Calculations on an In atom (bonded to 5 O; 3.86 Å from the defect) at an O vacancy (charge 0; the missing O was bonded to 1 In, 1 Ga and 1 Zn; nearest metals In at 1.6 Å, Ga at 1.7 Å, Zn at 2.2 Å, Zn at 3.0 Å and Ga at 3.6 Å) in amorphous InGaZnO₄ (a-InGaZnO₄) with LAK on r²SCAN geometries (remark: such values missed their lab check, which had only other elements; a learned potential made the glass) yield a ¹¹⁵In NMR quadrupolar coupling parameter C_Q of 180 MHz.